DFT results

1. Ir2ZrCa (P4/mmm, tetragonal), -3% biaxial strain in the (001) plane: MACE-MPA-0 (machine-learned potential) (remark: without LO-TO splitting) maximum zone-center phonon frequency (no LO-TO splitting) 235 cm⁻¹
2. Mo5Lu (P4/mmm, tetragonal), +1% uniaxial strain along [100]: PET-OMAD-S (machine-learned potential) strain energy 1.277 meV per atom, longitudinal stress in uniaxial tension (+) or compression (−) 2.435 GPa
3. AlGaOs (I4mm, tetragonal): vdW-DF-cx (remark: doubtful: it includes the strain energy of another functional's geometry) formation energy from the elements -0.3 eV per atom
4. CuZrSi2 (P4/nmm, tetragonal): MS-B86bl density of states N(E) averaged over approximately EF ± 0.2 eV 0.407 states/eV per atom
5. ZrSi2-type hafnium disilicide, +1.5% biaxial strain in the (010) plane, other dimensions held: r²SCAN density of states N(E) averaged over approximately EF ± 0.2 eV 0.244 states/eV per atom, strain energy 8.079 meV per atom, direction-averaged in-plane stress σip (positive for tension) 5.162 GPa
6. tellurium trioxide (TeO3) (R-3c, rhombohedral), -1.5% biaxial strain in the (11-20) plane: r²SCAN lowest zone-center optical phonon frequency (negative if imaginary) 226.2 cm⁻¹, relative permittivity εr (electronic contribution, averaged over directions) 4.462, direction-averaged n(0) 2.112
7. Ti2Hf2O (P4/mmm, tetragonal): MACE-MPA-0 (machine-learned potential) elastic stiffness constant C44 76.37 GPa, VRH Poisson's ratio 0.341, polycrystalline longitudinal sound velocity 4.598 km s⁻¹, speed of sound (shear waves, polycrystal) 2.259 km s⁻¹, θD^el 298.9 K
8. ZrHfCa2SbP3 (Pm, monoclinic), +0.5% biaxial strain in the (001) plane: PET-MAD-S 1.6 (machine-learned potential) average volume per atom 23 Å^3/atom
9. scandium arsenate (ScAsO4) (P2/c, monoclinic): SevenNet-l3i5+D3(BJ) (machine-learned potential) bulk elastic modulus 183 GPa
10. rhombohedral lead zirconate (R3m, rhombohedral): r²SCAN lowest zone-center optical phonon frequency (negative if imaginary) 90.00 cm⁻¹, relative permittivity εr (electronic contribution, averaged over directions) 5.390, direction-averaged n(0) 2.322, refractive index difference ne − no -0.054 [expt.: PbZrO3 (Pbam): electronic permittivity = 4.8, refractive index = 2.2 (at 589 nm, greatest principal value)]
11. ScLu2F9 (R-3, rhombohedral): PBEsol bulk elastic modulus 95 GPa
12. GaIn2PAs2 (Cm, monoclinic): r²SCAN average volume per atom 26 Å^3/atom
13. Ba4AsI5 (C2/m, monoclinic): HSE06 theoretical lowest direct bandgap 2.366 eV
14. HgCd5S4Te2 (P1, triclinic): HSE06 average volume per atom 29 Å^3/atom
15. GaAlLa2O6 (R-3, rhombohedral): MACE-MPA-0 (machine-learned potential) Γ-point frequency of the computational cell's topmost phonon branch 687.6 cm⁻¹
16. Ga4Te3Se (P3m1, trigonal), at 6 GPa: r2SCAN+D3(BJ) theoretical E_gap 0.2 eV
17. HgCdS2 (P3m1, trigonal): MS2 theoretical lowest direct bandgap 0.417 eV
18. HfZnCu2Se4 (I-4, tetragonal): LDA formation energy from the elements -0.6 eV per atom
19. A15 V3Si (Pm-3n), -1% uniaxial strain along [110]: r2SCAN+D3(BJ)-ATM density of states N(E) averaged over approximately EF ± 0.2 eV 1.362 states/eV per atom, strain energy -0.375 meV per atom, longitudinal stress in uniaxial tension (+) or compression (−) -0.676 GPa
20. Fe2BaPAs (I4mm, tetragonal), +0.75% uniaxial strain along [100]: PBEsol lowest zone-center optical phonon frequency (negative if imaginary) 100.8 cm⁻¹
21. AgAlS2 (R-3m), +1% biaxial strain in the (0001) plane: r²SCAN length of lattice vector a 3.561 Å, lattice constant c 21.77 Å, calculated density 4.147 g cm⁻³, mean nearest-neighbour (NN) spacing 2.371 Å, shortest Al nearest-neighbour distance 2.418 Å, largest Al–ligand distance in the first coordination shell 2.418 Å [expt.: unstrained AgAlS2 (chalcopyrite, I-42d): density = 3.94 g/cm³]
22. ZnMg2O3 (P4/nmm, tetragonal): ωB97X theoretical lowest direct bandgap 10.06 eV
23. Co3Al (Fm-3m): r²SCAN (remark: without LO-TO splitting) maximum zone-center phonon frequency (no LO-TO splitting) 361 cm⁻¹
24. Zn2CaK2Te4 (C2/m, monoclinic): r²SCAN CBM effective mass 0.37 m_e